First-principles data

According to r2SCAN meta-GGA, SrMgAuGe₂ [I-4m2, no. 119] has a DOS at E_F with SOC of 0.22 per eV per atom.